First-principles data

1. additional O atom in a-W4N, single cell, highest saddle point on the lowest-barrier percolation path, W neighbors at 1.91, 1.99 and 2.04 Å: r²SCAN (remark: a learned potential made the glass) imaginary vibrational frequency of O in the fixed host (lowest of three modes) 163 cm⁻¹, O local vibrational mode (LVM) frequency (middle of three, fixed host) 478 1/cm, vibration frequency of the stiffest of the three oxygen modes in a static host 736 1/cm
2. additional O atom in a-Ru37Ta37N26, in one cell, at the highest saddle of the easiest endless path, with nearby atoms Ru 2.01, Ta 2.01, Ta 2.02 Å away: r²SCAN (remark: a learned potential made the glass) imaginary vibrational frequency of O in the fixed host (lowest of three modes) 165 cm⁻¹, O local vibrational mode (LVM) frequency (middle of three, fixed host) 447 1/cm, vibration frequency of the stiffest of the three oxygen modes in a static host 573 1/cm
3. additional O atom in a-Ta75Si25, single cell, highest saddle point on the lowest-barrier percolation path, Ta neighbors at 1.95, 2.00 and 2.07 Å: r²SCAN (remark: a learned potential made the glass) imaginary vibrational frequency of O in the fixed host (lowest of three modes) 39 cm⁻¹, O local vibrational mode (LVM) frequency (middle of three, fixed host) 437 1/cm, vibration frequency of the stiffest of the three oxygen modes in a static host 636 1/cm
4. additional O atom in a-Ta4N, single cell, highest saddle point on the lowest-barrier percolation path, Ta neighbors at 1.99, 2.00 and 2.09 Å: r²SCAN (remark: a learned potential made the glass) imaginary vibrational frequency of O in the fixed host (lowest of three modes) 202 cm⁻¹, O local vibrational mode (LVM) frequency (middle of three, fixed host) 473 1/cm, vibration frequency of the stiffest of the three oxygen modes in a static host 553 1/cm
5. an extra O atom in amorphous Ti42Si8N50, in one cell, at the highest saddle of the easiest endless path, with nearby atoms Ti 1.88, Ti 2.02, Si 2.25 Å away: r²SCAN (remark: a learned potential made the glass) imaginary vibrational frequency of O in the fixed host (lowest of three modes) 323 cm⁻¹, O local vibrational mode (LVM) frequency (middle of three, fixed host) 337 1/cm, vibration frequency of the stiffest of the three oxygen modes in a static host 586 1/cm